[LDA] Cu4Zn2SnGeSeS3Te4 (No. 8) (remark: doubtful: it includes the strain energy of another functional's geometry): energy of mixing ΔE_mix (reference states: Cu4Zn2Sn2SeS3Te4 and Cu4Zn2Ge2SeS3Te4, both in space group Cm) = 5.187 meV/atom